Calculated properties

- amorphous InGaZnO4, H atom (neighbours Zn at 1.64 Å (which has 3 O), In at 2.08 Å (6 O); nearest O at 2.41 and 2.65 Å) at an O vacancy holding one H (charge -1; as H on metal; the missing O was bonded to 2 In, 1 Ga and 1 Zn; nearest metals In at 1.6 Å, In at 2.0 Å, Zn at 2.2 Å, Ga at 3.3 Å and Ga at 3.4 Å): r²SCAN (remark: such values missed their lab check, which had only other elements; a learned potential made the glass; metals trap two of the electrons, and in HSE06 such forms are almost never as stable as charge +1) ²H NMR quadrupolar coupling parameter C_Q 0.071 MHz, quadrupolar asymmetry parameter η$_Q$ 0.06
- siloxane-bridged α-quartz SiO$_2$(0001) with 1.4 HCl/nm² adsorbed on the bare surface, surface area of 1.44 nm² per cell: r²SCAN+rVV10 (remark: a rebuilt layer, which a real surface needn't reach; from a provisional projection) Cl-Si ICOHP (avg.), added Cl attached to 1 Si -8.48 eV, avg. Cl-Si bond order from ICOBI, added Cl on 1 Si 0.94